Ca2LaNbO6 (R3) (at 4 GPa) was studied in optB88-vdW, where its volume equals 14.1 Å³ per atom.